{"formula": "abstraction reaction Ni(dmap)2 + CH3 -> Ni(CH3N(CH3)CHCH(CH3)O)(dmap) + CH4 (gas phase)", "case": "dmap: 1-dimethylamino-2-propoxide", "xc": "ωB97X-D3(BJ)", "activation entropy ΔS‡ at 298 K and 1 bar for the doublet pathway from isolated reactants [J/(mol K)]": -130.1, "vibrational zero-point component of Δ‡H on the doublet PES referenced to the separated reactants [kJ mol⁻¹]": -3.4}
{"formula": "SiH3SiHSiH3 on Si-terminated CoSi2(111) with 0.7 iPr-DAD nm⁻² preadsorbed", "case": "1.49 nm² cell, iPr-dad: 1,4-diisopropyl-1,4-diazabutadiene", "xc": "r2SCAN+rVV10//rev-vdW-DF2", "remark": "the same calculation in rev-vdW-DF2 missed its lab check on clean surfaces; a pose with a barely broken bond is lower; an adsorbed state may be short-lived", "energy of formation from SiH4(g) and H2(g) [eV]": -1.35}
{"formula": "amorphous indium gallium zinc oxide with an atomic ratio of In:Ga:Zn = 1:3:2", "case": "O atom (bonded to 2 Ga and 1 Zn at 1.84 to 2.00 Å), defect-free, quenched sample 6", "xc": "r2SCAN with semicore states", "remark": "such values missed their lab check; a learned potential made the glass", "NQCC C_Q for ¹⁷O [MHz]": 4.86}
{"formula": "amorphous GaZnO_x (Ga/Zn = 1/1)", "case": "O atom (neighbours Ga at 1.90 Å (which has 4 O), Zn at 1.99 Å (4 O), Zn at 2.15 Å (5 O), Zn at 2.21 Å (4 O); 2.55 Å from the defect) at an O vacancy (charge 0; the missing O was bonded to 2 Ga and 1 Zn; nearest metals Zn at 1.5 Å, Ga at 1.6 Å, Ga at 2.5 Å, Zn at 3.0 Å and Ga at 3.3 Å)", "xc": "r2SCAN", "remark": "not checked against measurements; a learned potential made the glass; with the core hole its sign may differ", "O 1s XPS binding energy shift (initial-state approximation) referenced to the mean of all O sites in the defect-free film [eV]": 0.38, "initial-state ΔBE(O 1s) vs. the same atom without the defect [eV]": 0.64}